First-principles data

DFT (r2SCAN) gives BaBiO6Te (space group P312, trigonal) a Ba 5p electron count per atom (filled states) of 5.9, an occupied Ba 5p band centre relative to E_F of -11.58 eV, a Bi 6s electron count per atom (filled states) of 1.5, an occupied Bi 6s band centre relative to E_F of -9.04 eV, a Bi 6p electron count per atom (filled states) of 1.2 and an occupied Bi 6p band centre relative to E_F of -4.88 eV.